monoclinic In5PN2Sb2 in C2/m, No. 12; DFT (PBEsol); crystal density: 7.276 g/cm^3; ⟨d_NN⟩: 2.512 Å; unit cell dimension a: 13.99 Å; lattice constant b: 3.390 Å; unit cell dimension c: 10.31 Å; ∠(a, c) of the conventional cell: 125.1 degrees